Formula & Symmetry & System & Theory & Result \\
\hline
tetragonal NiPd$_3$PtFe$_5$ & P4mm & - & r2SCAN & formation energy from the elements -0.15 eV/atom \\
WSnS4 & - & Cr substituting for Sn in a sheet, 1 in 6 & HSE06 & substitution energy E$_{sub}$ -1.71 eV \\